First-principles data

ScSbO3 [C2/m]; SevenNet-0+D3(BJ) (machine-learned potential) (remark: without LO-TO splitting); highest optical phonon frequency at Γ 557 cm-1
InGa2TeSe2 [P3m1]; rVV10 (remark: without LO-TO splitting); highest optical phonon frequency at Γ 268 cm-1